Calculated properties

r²SCAN run on Cd5ZnS5Se (P3m1, No. 156) finished: formation energy = -0.83 eV per atom
BEEF-vdW run on ordered AlP0.6As0.4 (Cm, No. 8) finished: formation energy = -0.58 eV per atom
RPA@r2SCAN run on BaPt4Al (F-43m) finished: formation energy = -0.49 eV per atom
HSE06 run on Hg3SSe2 (P31m) finished: formation energy = -0.29 eV per atom
r²SCAN run on Pb2MgSnTe4 (P4mm, No. 99) finished: formation energy = -0.54 eV per atom
SCAN+rVV10 run on Hf2NbSn (P4/mmm, No. 123) finished: formation energy = -0.34 eV per atom
PET-OMat-S (machine-learned potential) run on Ag2PbSe2Te (Cmc2_1, No. 36) finished: formation energy = -0.12 eV per atom
LDA run on Sc2TiAlC (P4/mmm, No. 123) finished: formation energy = -0.61 eV per atom
MS-PBEl run on Hf2RuRh (P4/mmm, No. 123) (remark: doubtful: it includes the strain energy of another functional's geometry) finished: formation energy = -0.86 eV per atom
r²SCAN run on MgCd5S4Se2 (Cm, No. 8) finished: formation energy = -0.93 eV per atom
LDA run on Hg2Ga2O5 (R3m, No. 160) finished: formation energy = -1.31 eV per atom
r2SCAN+rVV10 run on Ti2Ge (P4/nmm, No. 129) finished: formation energy = -0.67 eV per atom
PET-MAD-S 1.6 (machine-learned potential) run on Al4InNPAs3 (Cm) finished: formation energy = -0.60 eV per atom
r²SCAN run on ordered AlP0.5Sb0.5 (I-42d, No. 122) finished: formation energy = -0.47 eV per atom
PBEsol run on Ba4Nb2O9 (P63/m) finished: formation energy = -2.96 eV per atom
rMS-RPBEl run on LaZrAs2 (R-3m, No. 166) finished: formation energy = -1.38 eV per atom
PET-OMat-S (machine-learned potential) run on Ta2WB6 (R-3m, No. 166) finished: formation energy = -0.44 eV per atom
r²SCAN run on Ca2PdAu (Amm2) finished: formation energy = -0.79 eV per atom
optB86b-vdW run on InGaPSb (Cm) (remark: doubtful: it includes the strain energy of another functional's geometry) finished: formation energy = -0.14 eV per atom
rVV10 run on TiNbS3Se (Cm, No. 8) finished: formation energy = -1.20 eV per atom
r²SCAN run on InGa6As5Sb2 (Imm2) finished: formation energy = -0.35 eV per atom
HSE06 run on Hf3SnS8 (P2) finished: formation energy = -1.26 eV per atom
PBEsol run on Cu2SiSe3 (Cmc2_1, No. 36) finished: formation energy = -0.27 eV per atom
PET-OMAD-S (machine-learned potential) run on CsBC (P-6m2, No. 187) finished: formation energy = 0.62 eV per atom
PBEsol run on BeHg3Te4 (P-43m) finished: formation energy = -0.17 eV per atom
r²SCAN run on CsRb2Au3Sb2 (R-3m, No. 166) finished: formation energy = -0.58 eV per atom
PBEsol run on V6AlGe (Pm-3) finished: formation energy = -0.26 eV per atom
LDA run on ordered PbSe0.8Te0.2 (Immm, No. 71) (remark: doubtful: it includes the strain energy of another functional's geometry) finished: formation energy = -0.50 eV per atom
r²SCAN run on ZnY2ScC (P4/mmm, No. 123) finished: formation energy = -0.46 eV per atom
LDA run on Zr6Zn2AlIn3 (I4mm, No. 107) (remark: doubtful: it includes the strain energy of another functional's geometry) finished: formation energy = -0.35 eV per atom
PBEsol run on Li4CaN2 (I41/amd) finished: formation energy = -0.56 eV per atom
PBEsol run on TiTa2Ru5Al2 (P4/mmm, No. 123) finished: formation energy = -0.62 eV per atom